First-principles data

FeCo3Ni3 in P63/m, neutral Fe-on-Ni antisite, 28-atom cell, from the pure elements by MACE-MPA-0 (machine-learned potential) → formation energy 0.2 eV
TiCoGeSi in Pmn2_1, no. 31 by PBEsol+DMFT → maximum long-time d-shell magnetic moment in the paramagnetic phase 0.118 μ_B, largest instantaneous d-shell magnetic moment 1.639 μ_B, ratio of the quasiparticle effective mass to the band mass 1.242
Mn5Si3 in P6_3/mcm, no. 193, gallium atom occupying a silicon lattice site (GaSi), 1 in 12 by PBEsol (remark: doubtful) → D(E) averaged from about 0.4 eV below to about 0.4 eV above EF 1.056 states/eV per atom, DOS spin polarization near EF 1.68 %, total spin magnetic moment of the cell 6.155 μ_B, largest local spin magnetic moment μ_spin 2.597 μ_B
Mg2Rh5GaB2 in P4/mbm, Sn substituting for Ga, 1 in 4 by PET-OMat-S (machine-learned potential) → energy of substitution 0.7 eV
Sc6NiZn5 in Cmmm, no. 65, (010) facet, 6.9 Å film by HISS → work function φ 4.1 eV
La6Ge2AsTe3 in P-1, neutral La vacancy (next to 1 As, 2 Ge and 3 Te), 36-atom cell, from the pure elements by PBEsol → formation energy 4.6 eV
Cs2LiCrBr6 in P-3m1, no. 164 by vdW-DF2 → net magnetic moment μ 0.3 μB per atom
Ba8La in I4/mmm, no. 139, (100) facet, 12.6 Å film by PBEsol → work function φ 2.4 eV
GaAlNSb in Cc, no. 9, (010) facet, 7.5 Å film by HISS+SOC → theoretical bandgap 1.4 eV
GaAlAsSb in R3m, (11-20) surface, 10.4 Å film by HSE06 → theoretical bandgap 1.2 eV
Co2NiCuAl4 in P4mm, no. 99 by PBEsol+DMFT → maximum long-time d-shell magnetic moment in the paramagnetic phase 0.217 μ_B, largest instantaneous d-shell magnetic moment 1.331 μ_B
Cs2AgVS4 in Fddd, no. 70, tin atom occupying a vanadium lattice site (Sn_V), 1 in 4 by r2SCAN (remark: doubtful) → total spin magnetic moment of the cell 1.001 μ_B
ZrTiSn in P4/nmm, no. 129, (100) facet, 9.9 Å film by HSE06 → D(E) averaged from about 0.2 eV below to about 0.2 eV above EF 0.797 states/eV per atom
NbOBr2 in P-1, no. 2, freestanding sheet, 2 layers by HSE06+D3(BJ) → theoretical direct band gap 2.001 eV
MnFe4 in Fmmm, no. 69, (010) facet, 5.9 Å film by AM05 (remark: doubtful) → work function φ 4.7 eV
Sr2Sn2SeS3 in Cm by r2SCAN-L (remark: doubtful: it includes the strain energy of another functional's geometry) → energy relative to the composition-weighted average of SrSnS2 and SrSnSe2 in their Cm forms -4.666 meV per atom